Simulation summary

| Compound | Symmetry | Theory | Remark | Magnetic moment [μ_B/atom] |
|---|---|---|---|---|
| Cu18LiP18Sr17 | P3m1 | HSE06 | - | 0.00 |
| BiO22Sr4V6Zr | P1 | r2SCAN | the magnetic order is undecided | 0.03 |
| Ag13Ga5 | Pm | r2SCAN+rVV10 | - | 0.00 |
| Se4Ti3 | P6_3/m | r2SCAN+rVV10 | - | 0.00 |
| LiAg7Mg16Ga8Te32 | I-42m | HSEsol | - | 0.00 |
| Tm2PdGe | P21/m | r2SCAN | 4f moments left out | 0.00 |
| Bi2Se6Sr3 | R-3m | r2SCAN+rVV10 | - | 0.00 |
| Ca4RhZn3 | Pmm2 | r2SCAN | - | 0.00 |
| CuGaSTe | Cc | HSE06 | - | 0.00 |
| Bi7O24PrTi6 | P1 | r2SCAN | 4f moments left out | 0.00 |
| Mg3S2Se | P-3m1 | r2SCAN+rVV10 | - | 0.00 |
| AuPd | R-3m | r2SCAN+rVV10 | - | 0.00 |
| Al8Hf2Ir | P4/mmm | r2SCAN | - | 0.00 |
| As4Ga4HgS | R3m | r2SCAN+rVV10 | - | 0.00 |
| Si6Ta3V7 | Cm | r2SCAN | - | 0.00 |
| CCoN2 | P6_3/mmc | r2SCAN+U | - | 0.00 |